In_Hf-Zr_Hf in monoclinic HfO2 (charge +1, spin 1, about C1 symmetry, nucleus: Hf with 7 O at 2.07 to 2.19 Å, 3.71 Å from the atom with the most spin) was studied in r2SCAN on HSE06 geometries (remark: the isotropic part lacks core polarization), where its A_iso(¹⁷⁷Hf) equals -10.8 MHz and its ¹⁷⁷Hf anisotropic hyperfine parameter b (A∥ = a + 2b) equals 0.35 MHz.